DFT-HSE06 run on RuOs3Te4Se4 (C2/m) (remark: doubtful: it includes the strain energy of another functional's geometry) finished: energy of mixing from OsTeSe and RuTeSe in the P2/m structure = -0.504 meV/atom